First-principles data

With r2SCAN+SOC, we obtain for a (010)-oriented orthorhombic TiNb₂N₃ surface (Cmcm) (t_film = 15.3 Å) a density of states within about 0.2 eV of the Fermi level of 0.405 states/eV per atom.